Compound; Case; Method; Width of the defect's emission band at half its height, at 300 K [eV]; Defect's Huang-Rhys factor
brownmillerite Sr2In2O5; silver-on-indium substitution (Ag_In); the study of a defect (r2SCAN, along one configuration coordinate); 0.52; 12.9